We ran r2SCAN+rVV10 on Fe substituting for Si in SiO2 in I-42d (12.5% Fe) and found that its total magnetic moment per cell is 4 Bohr magnetons and its maximum local spin moment is 3.084 Bohr magnetons. We ran N12 on Au_Ag (next to 8 Ag and 4 Zn) in monoclinic Ag-Zn compound Ag4Zn in C2/m, #12 (1 in 28) (remark: doubtful: it includes the strain energy of another functional's geometry) and found that its ΔE_sub is -0.28 eV. When hexagonal Fe6Ga2B (iron gallium boride) in P-62m, #189 is calculated with r2SCAN, the electronic DOS in a window of about ±0.4 eV centered on the Fermi energy is 0.493 states/eV per atom, the near-EF spin polarization is -59.63 % and the maximum local spin moment is 2.728 Bohr magnetons. When B_i^{0} in tetragonal Mg-Ti-Rh compound MgTi2Rh3 in P4/mmm, #123 (24-atom cell, from the pure elements) is calculated with r2SCAN, the energy of formation is 1.54 eV. We ran r2SCAN on a neutral O interstitial in ScPd in Pm-3m (32-atom cell) and found that its largest atomic shift in the host crystal is 0.539 Å. We ran r2SCAN on S_Sb (site 6 of 6) in monoclinic InAl5Sb6 (indium aluminum antimonide) in Cm, #8 (1 in 18) and found that its computed largest gap near EF is 0.754 eV and its computed energy separation between the highest filled and lowest empty states is 0.000 eV. We ran HSE06 on a (001) slab of orthorhombic Mg-Au-Al compound Mg8AuAl2 in Immm, #71 (21.4 Å film) and found that its electron work function is 3.98 eV. When a (101) slab of tetragonal Zr-Au-Ag compound Zr4AuAg in P4/mmm, #123 (12.5 Å film) is calculated with r2SCAN, the electron work function is 3.24 eV.